Simulation summary

## a Si dangling bond (backed by three N) with As in place of the Si near the interface of SiO2 on Si3N4, 2.0 Å into the amorphous Si3N4 from interface 1
HSE results
remark: one site in one model; the defect moves or rebonds away from this site
total spin magnetisation in charge state -2: 0.00 μ_B
length of the shortest bond formed by the As atom, with N, charge state -2: 1.857 Å
net atomic charge on the As atom from IAO population analysis, charge state -2: 0.67 e